{"formula": "Pt/Ru(0001) under −1% strain at 65 °C and 10000 Pa", "xc": "Our DFT code (PBE)", "minimum exchange energy with the second layer [eV]": 0.52, "forward barrier of the O + H step [eV]": 0.66, "log10(cleaning time/s)": -3.24}
{"formula": "Rb3Cu3As2", "sg": "P63mc", "xc": "r²SCAN+rVV10", "magnetic moment per atom [μB/atom]": 0.0}
{"formula": "SnLa3(221) surface", "sg": "Pm-3m", "xc": "DFT-PBE", "work function [eV]": 2.7}
{"formula": "In3Pt2", "sg": "P-3m1", "case": "compare: mixture", "xc": "PBE against the same mixture", "formation energy from competing phases (GGA-PBE) [meV per atom]": 17}
{"formula": "rock-salt ThC", "sg": "Fm-3m", "measured": "density 10.67 g/cm³ (NaCl type, x-ray), cohesive energy 7.35 eV per atom (cubic, atomization energy from thermochemical data at 298 K)", "xc": "DFT-PBE", "crystal density [g/cm³]": 10.59, "energy relative to competing phases [meV per atom]": 7, "cohesive energy per atom [eV atom⁻¹]": 7.35, "N(EF) [per eV per atom]": 0.50}
{"formula": "Au2Ac3Si2", "sg": "Immm", "xc": "DFT (r2SCAN)", "energy relative to competing phases [meV per atom]": 42, "N(EF) [per eV per atom]": 0.54}
{"formula": "Ba2Sb", "sg": "I4/mmm", "case": "(001) surface", "xc": "r²SCAN+rVV10", "work function [eV]": 1.6}
{"formula": "Pr2MgNi2", "sg": "P4/mbm", "case": "(310) surface, no spin", "xc": "DFT (r2SCAN)", "surface energy σ [J/m^2]": 1.1}
{"formula": "MoSi2-type PdZr2", "sg": "I4/mmm", "measured": "PdZr2 (amorphous): density 7.85 g/cm³ (melt-spun metallic glass, nominal composition)", "xc": "DFT (r2SCAN)", "crystal density [g/cm³]": 7.99, "energy relative to competing phases [meV per atom]": -35, "cohesive energy per atom [eV atom⁻¹]": 5.65, "N(EF) [per eV per atom]": 0.61}
{"formula": "NaH", "sg": "P63/mmc", "measured": "NaH (Fm-3m): cohesive energy 91.7 kcal/mol (atomization energy per formula unit); NaH (rock-salt, Fm-3m): density 1.396 g/cm³", "xc": "DFT (r2SCAN)", "crystal density [g/cm³]": 1.22, "energy relative to competing phases [meV per atom]": 37, "cohesive energy per atom [eV atom⁻¹]": 1.96}
{"formula": "Al9HfTb2", "sg": "P4/mmm", "case": "H_i", "xc": "DFT (r2SCAN)", "remark": "4f moments left out", "binding energy of an extra hydrogen atom to the host lattice [eV]": -0.50, "effective volume of one added hydrogen atom [Å^3]": 4.3, "change in the cell's net magnetic moment due to a single hydrogen interstitial [μB]": 0.00}
{"formula": "SiO2: α-quartz with 2 H added, in charge state +2, structure 267abf", "xc": "DFT (r2SCAN)", "E − E_start [eV]": -0.89}
{"formula": "Mg2PoTe", "sg": "I-42d", "xc": "evGW0 from PBE", "smallest direct gap from eigenvalue self-consistent GW0 [eV]": 3.14}
{"formula": "ZrIn2I6", "sg": "P21/c", "case": "H_i", "xc": "the study of a defect (r²SCAN+rVV10, against HSE06's band edges)", "defect formation energy E_f (EF at midgap, most favorable chemical potentials) [eV]": 1.71}
{"formula": "NiGeTe", "sg": "P21/c", "xc": "DFT (r2SCAN)", "theoretical band gap [eV]": 0.0}
{"formula": "AlBe2", "sg": "Fd-3m", "xc": "DFT (r2SCAN)", "magnetic moment per atom [μB/atom]": 0.0}
{"formula": "α-ZnSO4", "measured": "density 3.8 g/cm³, cohesive energy 2389 kJ/mol (atomisation enthalpy at 298 K)", "xc": "DFT (r2SCAN)", "crystal density [g/cm³]": 3.91, "energy relative to competing phases [meV per atom]": -50, "cohesive energy per atom [eV atom⁻¹]": 4.20}
{"formula": "Ir4Ru4Ho4Si8H", "sg": "Fmm2", "case": "non-spin-polarized", "xc": "DFT (r2SCAN)", "formation enthalpy [eV atom⁻¹]": -1.0}
{"formula": "LaSrKF6", "sg": "Imm2", "xc": "DFT (r2SCAN)", "formation enthalpy [eV atom⁻¹]": -4.1}
{"formula": "double perovskite NbCoSr2O6", "sg": "Fm-3m", "xc": "DFT (r2SCAN)", "cell volume per atom [Å³/atom]": 12}
{"formula": "InOBr", "sg": "Pmmn", "xc": "vdW-DF-cx", "magnetic moment per atom [μB/atom]": 0.0}
{"formula": "WS2 doped to 10^19.6 cm⁻³ with niobium and grown at 1050 °C with the anion chemical potential a fraction 0.6 of the way from the anion-poor to the anion-rich limit", "xc": "HSE06 with PBEsol spin-orbit shift", "acceptor ionization energy [eV]": 0.177}
{"formula": "Cs2Mg2S3O12", "sg": "P213", "xc": "r²SCAN+U, scaled to measurement", "Mn²⁺ emission energy (r2SCAN+U) [eV]": 2.25}
{"formula": "Rh on Rh(100), at 750 K and 10 ML/s", "xc": "VASP (PBE)", "terrace migration energy Em [eV]": 0.800, "activation barrier for downward interlayer transport [eV]": 1.03, "log10 of the island density in cm⁻²": 12.31, "exposed seed area fraction after 1 ML of deposition [%]": 21.2, "proportion of atoms substituted into the seed layer by exchange [%]": 0.0}